Simulation summary

Within r²SCAN+rVV10 with HSE06 band edges, R-3c AlF3 (10-14) on an Ia-3 AgSbF6 (110) substrate is found to have a valence-band offset (AlF3 minus AgSbF6) of -3.65 eV and a conduction-band offset (AlF3 minus AgSbF6) of 3.76 eV. a film of Fm-3m Co2MnSn (100) on Ima2 Ba2In2O5 (100) was studied in r²SCAN+rVV10 with HSE06 band edges (remark: this method failed a lab check: a barrier's change between two metals on one substrate), where its Schottky barrier height for electrons equals 0.30 eV and its Schottky barrier height for holes equals 1.87 eV. Pm-3n Cr3Si (110) grown on Pnma MoGe2 (001) was studied in r²SCAN+rVV10, where its work of separation equals 5.17 J/m^2, its shortest interfacial contact distance equals 2.38 Å and its work function difference (Cr3Si minus MoGe2) equals -0.14 eV. Within r²SCAN+rVV10, Ni(001) on HfO2(110) (polar orthorhombic hafnia structure) (remark: this method failed a lab check: a work of adhesion's change between two substrates) is found to have a work of separation of 2.14 J/m^2, an adhesion work (no more than twice the surface energy of the metal) of 2.14 J/m^2 and a wetting angle θ of 105 °.